Simulation summary

Q: What does DFT (PBE) give for Lu4AlNbO10 (space group Cc) (+4.5% biaxial strain in the (001) plane)?
A: The electron band mass is 0.49 m₀.

Q: What does PW91 give for InGa2Al3N6 (indium gallium aluminum nitride) (space group Cm)?
A: The electron band mass is 0.21 m₀.

Q: What does GLLB-SC give for a sheet of PbSnI6 (lead tin iodide) (biaxially strained in plane by +2.4%)?
A: The electron band mass is 1.95 m₀.

Task: estimate the DFT-LDA result for Mo3WS8 (space group Imm2) (+1.5% uniaxial strain along [100], other dimensions held) (remark: doubtful).
Answer: electron band mass 0.58 m₀

Task: estimate the DFT (PBE) result for InYSi2O7 (space group C2) (uniaxial strain ε = -2% along [001]).
Answer: electron band mass 0.47 m₀

Task: estimate the DFT (PBEsol) result for Hf3Sn3N8 (hafnium tin nitride) (space group R3).
Answer: electron band mass 0.27 m₀

Q: What does PW91 give for GaAs (gallium arsenide) (space group F-43m) (lattice fixed to that of GaP)?
A: The electron band mass is 0.06 m₀.
As measured, unstrained GaAs (zincblende, F-43m) has an electron mass of 0.068 m_e (300 K).

Task: estimate the rev-vdW-DF2 result for CdSnO2 (cadmium tin oxide) (space group P4mm).
Answer: electron band mass 0.38 m₀

Q: What does GLLB-SC give for Ba2SnTiO6 (barium tin titanium oxide) (space group P4mm) (strained +1.5% in shear between [001] and [100])?
A: The electron band mass is 0.54 m₀.

Task: estimate the DFT (PBEsol) result for ordered ZnS0.75Se0.25 (space group Pm).
Answer: electron band mass 0.15 m₀

Q: What does DFT (PBE) give for NaAgCl2 (space group R-3m)?
A: The electron band mass is 0.36 m₀.

Q: What does DFT (PBEsol) give for ordered Sn0.5Si0.5O2 (space group I41md) (under biaxial strain of -2.4% in the (001) plane)?
A: The electron band mass is 0.28 m₀.

Q: What does DFT (PBE) give for ZrGeSi2O8 (space group C2)?
A: The electron band mass is 0.72 m₀.

Q: What does DFT (PBEsol) give for ordered Cd0.25Zn0.75Te (space group Cm) (under biaxial strain of -0.75% in the (001) plane)?
A: The electron band mass is 0.08 m₀.

Q: What does DFT (r2SCAN) give for Sn2ZrS5Se (space group P3m1)?
A: The electron band mass is 0.64 m₀.

Q: What does GLLB-SC give for a sheet of WMoTe4 (+1.6% biaxial strain in its plane)?
A: The electron band mass is 0.35 m₀.